Crystal & Space group & Method & Calculated direct gap E$_{g}$,dir [eV] \\
\hline
hexagonal KCdP & P6$_{3}$/mmc, hexagonal & PBEsol & 0.336 \\